DFT results

tolovkite (IrSbS) [P2_13], carriers: holes
functional: HSE06 without spin-orbit coupling, at 300 K
density-of-states mass of the holes in HSE06 without spin-orbit coupling: 2.44 mₑ

BiSe2 (bismuth diselenide) [C2/m], carriers: holes
functional: HSE06 without spin-orbit coupling, at 300 K
density-of-states mass of the holes in HSE06 without spin-orbit coupling: 0.63 mₑ